DFT results

pristine W(110), reaction SiH3(NiPr2) → SiH2(NiPr2)* + H* (SiH3(NiPr2) = (diisopropylamino)silane) at a full inhibitor layer of butanethiol (bound by BuSH → C4H9* + S* + ½ H2; 2.7 per nm²), 1.48 nm² cell; r2SCAN+rVV10 (remark: the inhibitors move aside, over an unknown barrier); Si–H distance of the forming or breaking bond in the activated complex: 2.03 angstrom; Si–W distance of the forming or breaking bond in the activated complex: 3.04 angstrom; H–W distance of the forming or breaking bond in the activated complex: 3.03 angstrom
pristine Cu(111), reaction SiH2I2 → SiHI2* + H* at a full inhibitor layer of aniline (bound by aniline → C6H6N* + ½ H2; 5.4 per nm²), less one molecule per cell,, 1.48 nm² cell; r2SCAN+rVV10; Si–H distance of the forming or breaking bond in the activated complex: 2.24 angstrom; H–Cu distance of the forming or breaking bond in the activated complex: 1.58 angstrom